| Crystal | Symmetry | Method | Result |
|---|---|---|---|
| Na5AlS4 | P21/m | r2SCAN shifted to the HSE06 gap | photon energy hν at the 1 per micron onset of direct absorption 3.92 eV; calculated energy difference ΔE (absorption onset minus band gap) 0.09 eV; photon energy hν at the 10 per micron onset of direct absorption 4.84 eV; direct absorption coefficient at 589 nm 0.00 per μm; ideal solar cell efficiency for a 0.5 μm thick absorber with direct absorption only 0.1 % |
| AlLiPd3 | Cmcm | r2SCAN meta-GGA | atomic volume 13.7 Å^3/atom |